DFT results

Formula; Space group; Case; Method; Remark; Result
B2 RuAl; -; Li_{Al} center; GGA-PBEsol; not checked against measurements; isotropic principal value of the elastic dipole (positive if it expands the crystal) -2.2 eV
Si; -; Mg_{i} center, in its lowest form at each charge; HSE; -; isotropic principal value of the elastic dipole (positive if it expands the crystal) (charge +2, Fermi level at the valence band top) 8.4 eV
fcc Ir; Fm-3m; Ga on Ir's site; GGA-PBEsol; this method missed its lab check; isotropic principal value of the elastic dipole (positive if it expands the crystal) 0.0 eV
MgO; -; Co_{Mg} center, in its lowest form at each charge; HSE; "the supercell may bias an open shell's anisotropy; not checked against measurements"; isotropic principal value of the elastic dipole (positive if it expands the crystal) (charge 0) 0.7 eV